Computed values

Formula  Space group  Theory  Remark  Energy of mixing ΔE_mix (reference states: Sc3Ru2Ga and Hf3Ru2Ga, both in space group P4/mmm) [meV/atom]
Hf3Sc3Ru4Ga2  I4/mmm  WC  doubtful: it includes the strain energy of another functional's geometry  -51.27